First-principles data

formula; space group; case; method; length of the most stretched Zn–Te bond at 12.5% tensile strain [angstrom]; length of the most stretched Zn–Te bond at 13.5% tensile strain [angstrom]; length of the most stretched Zn–Te bond at 15% tensile strain [angstrom]; length of the most stretched Zn–Te bond at 17.5% tensile strain [angstrom]
zinc telluride; #216; [111] tensile deformation with full transverse and shear relaxation; r2SCAN; 2.934; 2.985; 3.057; 3.237